Computed values

Within rev-vdW-DF2, subsurface interstitial F under the stepped Rh(211) surface (1.4 F atoms/nm², most stable site up to 2.15 Å deep) (remark: a host atom moved far off its site) is found to have a largest atomic displacement in the host lattice of 1.46 Å and a deformation energy E_def of the host lattice of 1.93 eV. Zr (#194) (in shear on (0001) along [1-100], other stresses relaxed) was studied in DFT (r2SCAN), where its relative volume change at 1.4% shear strain equals 0.0 %, its relative volume change at 3.5% shear strain equals -0.1 %, its relative volume change at 7% shear strain equals -0.2 %, its relative volume change at 10.5% shear strain equals -0.4 %, its relative volume change at 14% shear strain equals -0.6 % and its relative volume change at 15.8% shear strain equals -0.8 %. Within r²SCAN+rVV10, an M-phase (P21/c) HfO2 (001) film with 6 layers of metal ions and vacuum on both sides (2×1 cell, bare, doped with 1 Nb for Hf and 1 N for O per 53 Å² cell, dopants in the middle layers) (remark: not checked against measurements) is found to have a Nb substitution energy, monoclinic NbON consumed and monoclinic HfO2 produced of 0.564 eV per Nb and a magnitude of the dopant-induced change in the vacuum potential step across the slab of 0.14 eV. Within ωB97M-V/SMD//B3LYP-D4, the wet-etch step in which aqueous HF2⁻ breaks the Al-N bond of the AlN cluster model Al(OH)F(H2O)-NHAl(OH)2(H2O) (3 further explicit waters, etchant at 1 mol/L, a path on which the metal first binds the new group) (remark: this method missed its lab check; rough, as its top isn't a saddle; the metal has fewer neighbors than in many solids, so may react far more easily than its film; the metal may hold too few waters; ωB97M-V's barriers on metals are below measured ones; forms with a further bridge, which can be much lower, were left out) is found to have an activation free energy at 25 °C (largest rise from the reactants or any earlier minimum) of 44.5 kJ mol⁻¹ and a per-bond log10 TST rate (rate in s⁻¹) for 1 M etchant at T = 25 °C of 5.0.